Simulation summary

Within RPBE on r2SCAN+rVV10 geometries, a tetragonal P4mm PbZr0.5Ti0.5O3(001) ferroelectric capacitor with Al(001) electrodes under short-circuit boundary conditions (17 cation planes thick, ending in (Zr,Ti)O2, ordered alloy, fcc Al strained to fit the film, abrupt single-domain model) (remark: not checked against measurements; carriers spilled into the film in r2SCAN+rVV10, so barriers and fields reflect a pinned band edge, not the interface) is found to have an out-of-plane internal field E_int in the film (positive if parallel to the polarization) of 2.2 MV/cm.
a shorted capacitor of polar (Pca21) ZrO2 (111) between Pt(111) electrodes (6 cation planes thick, fcc Pt strained to fit the film, abrupt single-domain model, polarization counted from cubic fluorite) was studied in r2SCAN+rVV10 (remark: not checked against measurements), where its out-of-plane internal field E_int in the film (positive if parallel to the polarization) equals -0.6 MV/cm.
Within LDA on r2SCAN+rVV10 geometries, a ferroelectric Pca2_1 Hf0.5Zr0.5O2(001) film sandwiched between Mo(110) electrodes under short-circuit conditions (8 cation monolayers of ordered alloy, misfit taken up by straining the bcc Mo, abrupt interfaces, no domain walls, 1/2 ML of F added at the top interface (ML = one per outermost cation), upward polarization referred to cubic fluorite) (remark: not checked against measurements) is found to have an out-of-plane internal field E_int in the film (positive if parallel to the polarization) of 0.5 MV/cm.
Within r2SCAN+rVV10, the Ni(110)/w-AlN(0001)/Ni(110) capacitor in short circuit (8 cation layers thick, fcc Ni strained to match the film, abrupt interfaces, single domain) (remark: not checked against measurements) is found to have an out-of-plane internal field E_int in the film (positive if parallel to the polarization) of -3.9 MV/cm.
a short-circuited capacitor of tetragonal P4mm BaTiO3(001) with TiC(001) electrodes (17 cation planes thick, ending in TiO2, rock-salt TiC strained to fit the film, abrupt single-domain model) was studied in TASK on r2SCAN+rVV10 geometries (remark: not checked against measurements; the electrode is strained by up to 8.2%; carriers spilled into the film in r2SCAN+rVV10, so barriers and fields reflect a pinned band edge, not the interface), where its out-of-plane internal field E_int in the film (positive if parallel to the polarization) equals -2.8 MV/cm.
a ferroelectric Pca2_1 Hf0.5Zr0.5O2(001) film sandwiched between W(110) electrodes under short-circuit conditions (8 cation planes thick, ordered alloy, bcc W strained to fit the film, abrupt single-domain model, polarization counted from cubic fluorite, with W in place of all the outermost cations and 1 O added for each outermost cation at its top interface, polarized away from the top interface) was studied in PBEsol on r2SCAN+rVV10 geometries (remark: not checked against measurements; the film became distorted at an interface), where its out-of-plane internal field E_int in the film (positive if parallel to the polarization) equals -1.4 MV/cm.
Within LDA on r2SCAN+rVV10 geometries, the Al(111)/w-Al0.67Sc0.33N(0001)/Al(111) capacitor in short circuit (8 cation planes thick, ordered alloy with zigzag chains of the rarer cation, fcc Al strained to fit the film, abrupt single-domain model, with 1/3 O added for each outermost cation at its top interface, polarized toward the top interface) (remark: not checked against measurements; an electrode reconstructed) is found to have an out-of-plane internal field E_int in the film (positive if parallel to the polarization) of -0.7 MV/cm.
a shorted capacitor of wurtzite Al0.67Sc0.33N (0001) between Ir(110) electrodes (8 cation planes thick, ordered alloy with zigzag chains of the rarer cation, fcc Ir strained to fit the film, abrupt single-domain model) was studied in LDA on r2SCAN+rVV10 geometries (remark: not checked against measurements), where its out-of-plane internal field E_int in the film (positive if parallel to the polarization) equals -3.4 MV/cm.
Within RPBE on r2SCAN+rVV10 geometries, WZ AlN(0001) between N-terminated MoN(0001) plates with no voltage across them (single-domain film of 8 cation layers, abrupt interfaces, NiAs-type MoN coherently strained to the film) (remark: not checked against measurements; an electrode reconstructed) is found to have an out-of-plane internal field E_int in the film (positive if parallel to the polarization) of 4.1 MV/cm.
the short-circuited VN/o-Hf0.5Zr0.5O2/VN heterostructure (polar Pca2_1 phase, V-terminated electrodes, all layers (111)-oriented) (thickness: 6 cation planes, alloy: ordered, electrodes: VN (B1) strained to the film, model: abrupt single-domain, P reference: cubic fluorite) was studied in LDA on r2SCAN+rVV10 geometries (remark: not checked against measurements; the electrode is strained by up to 6.9%; an electrode reconstructed), where its out-of-plane internal field E_int in the film (positive if parallel to the polarization) equals -0.7 MV/cm.
Within TASK on r2SCAN+rVV10 geometries, a tetragonal P4mm PbTiO3(001) ferroelectric capacitor with Pt(001) electrodes under short-circuit boundary conditions (9 cation planes thick, ending in TiO2, fcc Pt strained to fit the film, abrupt single-domain model) (remark: not checked against measurements; the film is so thin that its interfaces distort its middle; a band edge is near the Fermi level in r2SCAN+rVV10, so carriers may spill into the film) is found to have an out-of-plane internal field E_int in the film (positive if parallel to the polarization) of -4.3 MV/cm.
the Al(111)/w-Zn0.67Mg0.33O(0001)/Al(111) capacitor in short circuit (8 cation planes thick, ordered alloy with zigzag chains of the rarer cation, fcc Al strained to fit the film, single domain) was studied in RPBE on r2SCAN+rVV10 geometries (remark: not checked against measurements; an electrode reconstructed; an interface reacted; carriers spilled into the film in r2SCAN+rVV10, so barriers and fields reflect a pinned band edge, not the interface), where its out-of-plane internal field E_int in the film (positive if parallel to the polarization) equals -0.3 MV/cm.
Within RPBE on r2SCAN+rVV10 geometries, a ferroelectric o-phase (Pca21) HfO2 (111) layer between two grounded N-terminated WN (0001) contacts (MFM stack with abrupt interfaces, single-domain FE of 6 cation layers, NiAs-type WN strained to the FE lattice, P counted from nonpolar cubic fluorite) (remark: not checked against measurements; the electrode is strained by up to 5.0%; an electrode reconstructed) is found to have an out-of-plane internal field E_int in the film (positive if parallel to the polarization) of 5.6 MV/cm.
Within PBEsol on r2SCAN+rVV10 geometries, a shorted capacitor of wurtzite GaN (0001) between Ta(110) electrodes (8 cation planes thick, bcc Ta strained to fit the film, single domain) (remark: not checked against measurements; an interface reacted; carriers spilled into the film in r2SCAN+rVV10, so barriers and fields reflect a pinned band edge, not the interface) is found to have an out-of-plane internal field E_int in the film (positive if parallel to the polarization) of 7.1 MV/cm.
a wurtzite-type Al0.75Sc0.25N(0001) capacitor with Ta-terminated TaC(111) electrodes at zero bias (tFE = 8 cation layers, ordered alloy (minority-cation zigzag chains), B1-TaC strained to match the FE, single domain, abrupt electrode/FE interfaces) was studied in TASK on r2SCAN+rVV10 geometries (remark: not checked against measurements), where its out-of-plane internal field E_int in the film (positive if parallel to the polarization) equals -5.7 MV/cm.
Within r2SCAN+rVV10, a shorted capacitor of tetragonal (P4mm) BaTiO3 (001) between VN(001) electrodes (17 cation planes thick, ending in BaO, rock-salt VN strained to fit the film, abrupt single-domain model) (remark: not checked against measurements; carriers spilled into the film in r2SCAN+rVV10, so barriers and fields reflect a pinned band edge, not the interface) is found to have an out-of-plane internal field E_int in the film (positive if parallel to the polarization) of 1.4 MV/cm.
Within r2SCAN+rVV10, a ferroelectric o-phase (Pca21) Hf0.5Zr0.5O2 (001) layer between two grounded Ti-terminated TiN (111) contacts (8 cation planes thick, ordered alloy, rock-salt TiN strained to fit the film, abrupt single-domain model, polarization counted from cubic fluorite, with 1/2 O removed for each outermost cation at its top interface, polarized toward the top interface) (remark: not checked against measurements; the film became distorted at an interface) is found to have an out-of-plane internal field E_int in the film (positive if parallel to the polarization) of -1.3 MV/cm.
Within TASK on r2SCAN+rVV10 geometries, a tetragonal P4mm KNbO3(001) ferroelectric capacitor with Au(001) electrodes under short-circuit boundary conditions (17 cation planes thick, ending in KO, fcc Au strained to fit the film, abrupt single-domain model) (remark: not checked against measurements; a band edge is near the Fermi level in r2SCAN+rVV10, so carriers may spill into the film) is found to have an out-of-plane internal field E_int in the film (positive if parallel to the polarization) of -1.4 MV/cm.
Within LDA on r2SCAN+rVV10 geometries, a shorted capacitor of tetragonal (P4mm) PbTiO3 (001) between Ni-ended NiAl(001) electrodes (17 cation planes thick, ending in TiO2, CsCl-type NiAl strained to fit the film, abrupt single-domain model) (remark: not checked against measurements; carriers spilled into the film in r2SCAN+rVV10, so barriers and fields reflect a pinned band edge, not the interface) is found to have an out-of-plane internal field E_int in the film (positive if parallel to the polarization) of -2.9 MV/cm.
a wurtzite-type Zn0.67Mg0.33O(0001) capacitor with Nb-terminated NbN(111) electrodes at zero bias (single-domain film 8 cation planes thick, less abundant cation ordered in zigzag chains, NbN in the rock-salt structure strained to match the film) was studied in r2SCAN+rVV10 (remark: not checked against measurements; an interface reacted; carriers spilled into the film in r2SCAN+rVV10, so barriers and fields reflect a pinned band edge, not the interface), where its out-of-plane internal field E_int in the film (positive if parallel to the polarization) equals -4.2 MV/cm.
a ferroelectric o-phase (Pca21) Hf0.5Zr0.5O2 (001) layer between two grounded Ti-terminated TiB2 (0001) contacts (single-domain ordered-alloy film of 8 cation layers, abrupt interfaces, AlB2-type TiB2 coherently strained to the film, cubic fluorite as the polarization reference) was studied in LDA on r2SCAN+rVV10 geometries (remark: not checked against measurements; a band edge is near the Fermi level in r2SCAN+rVV10, so carriers may spill into the film), where its out-of-plane internal field E_int in the film (positive if parallel to the polarization) equals -2.5 MV/cm.
a ferroelectric o-phase (Pca21) ZrO2 (001) layer between two grounded N-terminated WN (0001) contacts (MFM stack with abrupt interfaces, single-domain FE of 8 cation layers, NiAs-type WN strained to the FE lattice, P counted from nonpolar cubic fluorite) was studied in self-consistent HSE06 on r2SCAN+rVV10 geometries (remark: not checked against measurements; the electrode is strained by up to 6.8%; an electrode reconstructed; a hybrid is unreliable in the metal), where its out-of-plane internal field E_int in the film (positive if parallel to the polarization) equals 10.0 MV/cm.
the Pt(111)/w-AlN(0001)/Pt(111) capacitor in short circuit (8 cation layers thick, fcc Pt strained to match the film, abrupt interfaces, single domain) was studied in self-consistent HSE06 on r2SCAN+rVV10 geometries (remark: not checked against measurements; an electrode reconstructed; a hybrid is unreliable in the metal), where its out-of-plane internal field E_int in the film (positive if parallel to the polarization) equals -0.6 MV/cm.
Within RPBE on r2SCAN+rVV10 geometries, FE HfO2 (orthorhombic, Pca21, (001) orientation) contacted on both sides by TaN(001) electrodes shorted together (NaCl-type TaN strained onto a film of 8 cation planes, sharp-interface monodomain model, polarization relative to the cubic CaF₂-type structure) (remark: not checked against measurements; the electrode is strained by up to 6.4%; an electrode reconstructed) is found to have an out-of-plane internal field E_int in the film (positive if parallel to the polarization) of -3.9 MV/cm.